HSE06 on r2SCAN geometries gives a Zn atom (bonded to 4 O; 3.61 Å from the defect) at an O vacancy with one H 2.5 Å away (charge -1; as H on metal; the missing O was bonded to 1 Ga and 3 Zn; the metals nearest to the vacant site are Ga at 1.6 Å, Zn at 1.6 Å, Zn at 1.7 Å, Zn at 2.5 Å and Ga at 3.2 Å) in amorphous gallium-zinc oxide (1:5 Ga:Zn) (remark: such values missed their lab check; a learned potential made the glass; metals trap two of the electrons, and in HSE06 such forms are almost never as stable as charge +1) a quadrupole coupling C_Q of ⁶⁷Zn of -23.2 MHz.

DFT-r2SCAN predicts that a Zn atom (bonded to 4 O; 3.56 Å from the defect) at an O vacancy holding one H (charge -1; as H on metal; the missing O was bonded to 1 In and 3 Zn; nearest metals Zn at 1.6 Å, Zn at 1.9 Å, In at 2.1 Å, Zn at 2.5 Å and Zn at 3.1 Å) in amorphous indium-zinc oxide (1:5 In:Zn) (remark: such values missed their lab check; a learned potential made the glass; it may ionize in a larger cell; metals trap two of the electrons, and in HSE06 such forms are almost never as stable as charge +1) has a quadrupole coupling C_Q of ⁶⁷Zn of 15.7 MHz and a field-gradient asymmetry η of 0.38.

DFT-r2SCAN predicts that a Zn atom (bonded to 4 O; to 5 O without the defect; 2.20 Å from the defect) at interstitial H (charge -1; as a hydroxyl; nearest metals Zn at 2.2 Å, Zn at 2.2 Å, Zn at 2.6 Å, In at 2.7 Å and In at 2.9 Å) in amorphous indium-zinc oxide (1:2 In:Zn) (remark: such values missed their lab check; a learned potential made the glass; it may ionize in a larger cell; metals trap two of the electrons, and in HSE06 such forms are almost never as stable as charge +1; the sign means little, as η is near 1) has a quadrupole coupling C_Q of ⁶⁷Zn of 20.6 MHz and a field-gradient asymmetry η of 0.96.

DFT-r2SCAN predicts that a Zn atom (bonded to 4 O; 2.81 Å from the defect) at an O vacancy (charge +2; the missing O was bonded to 1 In and 3 Zn; nearest metals Zn at 2.1 Å, Zn at 2.1 Å, In at 2.5 Å, Zn at 2.8 Å and In at 3.3 Å) in amorphous indium-zinc oxide (1:3 In:Zn) (remark: such values missed their lab check; a learned potential made the glass) has a quadrupole coupling C_Q of ⁶⁷Zn of 32.8 MHz and a field-gradient asymmetry η of 0.76.